First-principles data

Ru₂TiO₆ (Pnnm, No. 58) was studied in r2SCAN+U, where its largest atomic moment equals 0.94 μB, its magnetisation equals 0.00 T and its lead of parallel spins over the best other order equals -81.4 meV per magnetic atom.
Fe3Ni2Si3 (P63/mcm) was studied in DFT (r2SCAN), where its largest atomic moment equals 2.30 μB, its magnetisation equals 0.00 T, its size of the spin polarisation at Fermi level equals 0.00 % and its lead of parallel spins over the best other order equals -23 meV per magnetic atom.
MoCoPt2 (P21/m) was studied in DFT (r2SCAN), where its largest atomic moment equals 1.81 μB, its magnetisation equals 0.00 T, its size of the spin polarisation at Fermi level equals 0.00 % and its lead of parallel spins over the best other order equals -51 meV per magnetic atom.
Pu5AgHg2 (I4/mmm) was studied in DFT (r2SCAN), where its largest atomic moment equals 5.73 μB, its magnetisation equals 1.70 T, its size of the spin polarisation at Fermi level equals 64 % and its lead of parallel spins over the best other order equals 56 meV per magnetic atom.
Within DFT (r2SCAN), SnCo₃Si (P4/nmm, No. 129) (remark: the magnetic order is undecided) is found to have a largest atomic moment of 2.02 μB, a magnetisation of 0.72 T, a size of the spin polarisation at Fermi level of 42 % and a lead of parallel spins over the best other order of 4 meV per magnetic atom.
Within hybrid DFT (HSE06), K2La4Al3Nb2WO18 (P-3) is found to have a largest atomic moment of 1.04 μB and a magnetisation of 0.00 T.
AlIr₃Mn₄ (I4̄m2, No. 119) was studied in DFT (r2SCAN), where its largest atomic moment equals 3.65 μB, its magnetisation equals 0.00 T, its size of the spin polarisation at Fermi level equals 0.00 % and its lead of parallel spins over the best other order equals -256 meV per magnetic atom.
ScLuCl₄ (P3̄m1, No. 164) was studied in r2SCAN+rVV10 (remark: the magnetic order is undecided), where its largest atomic moment equals 0.52 μB, its magnetisation equals 0.00 T and its lead of parallel spins over the best other order equals -2 meV per magnetic atom.
WVO₅ (P4/n, No. 85) was studied in r2SCAN+U+rVV10, where its largest atomic moment equals 0.69 μB, its magnetisation equals 0.00 T and its lead of parallel spins over the best other order equals -4.7 meV per magnetic atom.
RuZnY₂O₆ (Pmmm, No. 47) was studied in DFT (r2SCAN), where its largest atomic moment equals 0.57 μB, its magnetisation equals 0.00 T and its lead of parallel spins over the best other order equals -62 meV per magnetic atom.
Within DFT (r2SCAN), PdFe₄Mn₃ (P4mm, No. 99) is found to have a largest atomic moment of 3.80 μB, a magnetisation of 0.00 T, a size of the spin polarisation at Fermi level of 0.00 % and a lead of parallel spins over the best other order of -34 meV per magnetic atom.
NiPd6Se4 (P21) was studied in DFT (r2SCAN) (remark: the magnetic order is undecided), where its largest atomic moment equals 0.63 μB, its magnetisation equals 0.00 T, its size of the spin polarisation at Fermi level equals 0.00 % and its lead of parallel spins over the best other order equals -1 meV per magnetic atom.